Calculated properties

Compound & Symmetry & Method & Largest atomic spin magnetic moment [μ_B] \\
\hline
AgMnVF$_6$ & #5 & DFT-r2SCAN & 4.630 \\
Bi$_2$FeGaO$_6$ & #146 & DFT-HSE06 & 4.182 \\